DFT results

[hybrid DFT (HSE06)] C in Fd-3m, Mg on C's site, neutral, 2 unpaired electrons (remark: rough, as its spin state depends on the k-points; rough, as a distortion around the defect is nearly unstable): minimum principal value of the onsite force-constant tensor Φii of the magnesium atom = 23.1 eV/Å², on-site IFC of Mg (intermediate axis) = 23.1 eV/Å², on-site IFC of Mg (stiffest axis) = 31.8 eV/Å²